At the LDA level, rock-salt CdTe (space group Fm-3m, No. 225) (+0.8% [001] uniaxial strain) shows a density of states within about 0.2 eV of the Fermi energy of 0.508 states/eV per atom and an avg. Fermi velocity v_F of 5.685 10⁵ m/s. According to PBEsol, tetragonal NaFeP (space group P4/nmm, No. 129) has a density of states within about 0.2 eV of the Fermi energy of 0.419 states/eV per atom, a Hill shear modulus of 42.54 GPa, an E_Hill of 102.1 GPa, a C11 of 160.2 GPa, a C12 of 54.75 GPa and a C13 of 29.40 GPa. According to PBEsol, hexagonal Mg7Ga (space group P-6m2, No. 187) has a density of states within about 0.2 eV of the Fermi energy of 0.414 states/eV per atom, a Hill shear modulus of 16.47 GPa, an E_Hill of 43.49 GPa, a C11 of 59.52 GPa, a C12 of 27.48 GPa and a C13 of 31.98 GPa. According to PBEsol, orthorhombic ZrTa2NiSi4 (space group Pmm2, No. 25) (at 3 gigapascals) (remark: doubtful) has a density of states within about 0.2 eV of the Fermi energy of 0.365 states/eV per atom. According to PBEsol, monoclinic Sc2PdSi2 (space group C2/m, No. 12) (+1.2% [001] uniaxial strain) (remark: doubtful: the average over energy may be far from the value at the Fermi level itself, and can even change the other way) has a density of states within about 0.2 eV of the Fermi energy of 0.716 states/eV per atom. According to PBEsol+SOC, orthorhombic VPd5 (space group Cmmm, No. 65) ((100) in-plane biaxial strain of -2.4%) has a density of states within about 0.2 eV of the Fermi energy of 1.015 states/eV per atom, a largest on-site spin moment of 0.690 Bohr magnetons and a max. abs. orbital moment on a single atom of 0.010 Bohr magnetons. According to SG4, tetragonal Mo2P (space group I4/mcm, No. 140) (keeping the Mo2B lattice) has a density of states within about 0.2 eV of the Fermi energy of 0.590 states/eV per atom. According to HISS, orthorhombic VPdCoNi (space group Pmmm, No. 47) has a density of states within about 0.2 eV of the Fermi energy of 0.338 states/eV per atom and an avg. Fermi velocity v_F of 4.255 10⁵ m/s. At the PBEsol level, orthorhombic Ti2NbN3 (space group Immm, No. 71) shows a density of states within about 0.2 eV of the Fermi energy of 0.420 states/eV per atom. According to PBEsol, hexagonal Cu3Sn (space group P6_3/mmc, No. 194) (remark: doubtful) has a density of states within about 0.2 eV of the Fermi energy of 0.288 states/eV per atom. At the HSE06 level, hexagonal LuAu2 (space group P6/mmm, No. 191) shows a density of states within about 0.2 eV of the Fermi energy of 0.513 states/eV per atom and an avg. Fermi velocity v_F of 6.873 10⁵ m/s. At the r2SCAN+rVV10 level, Mg4Au3Pb (space group R-3m) shows a density of states within about 0.2 eV of the Fermi energy of 0.306 states/eV per atom. According to LDA, Pd8Al (space group C2/m) (on the lattice of Au8Al) (remark: doubtful) has a density of states within about 0.2 eV of the Fermi energy of 1.316 states/eV per atom. According to r2SCAN, orthorhombic HfWV2Si4 (space group Pmm2, No. 25) has a density of states within about 0.2 eV of the Fermi energy of 0.550 states/eV per atom, a Hill shear modulus of 65.81 GPa, an E_Hill of 175.1 GPa, a VRH Poisson's ratio of 0.331, a v_L (polycrystal) of 5.633 km/s and a polycrystalline transverse sound velocity of 2.834 km/s. At the r2SCAN level, orthorhombic V5Co (space group Cmmm, No. 65) ((001) in-plane biaxial strain of +1.5%, no out-of-plane cell relaxation) shows a density of states within about 0.2 eV of the Fermi energy of 0.916 states/eV per atom, an elastic strain energy of 7.554 meV/atom and an avg. in-plane stress (+ = tension) of 6.405 GPa. At the LDA level, tetragonal Pt4Au3Sn (space group I4/mmm, No. 139) (keeping the Pt4Cu3Sn lattice) shows a density of states within about 0.2 eV of the Fermi energy of 0.320 states/eV per atom.